Calculated properties

| compound | symmetry | case | functional | remark | RMS atomic displacement from lattice sites [Å] | largest principal strain against the perfect crystal at equal volume (in any cell, uncertain by up to 2 points) [%] |
|---|---|---|---|---|---|---|
| TaSi2 | P6222 | randomly placed Si atoms on Ta sites, 12.2 per 100 lattice sites, or 37% of the Ta sites | PBEsol | the lattice partly rebuilt itself on relaxing | 0.45 | 1.0 |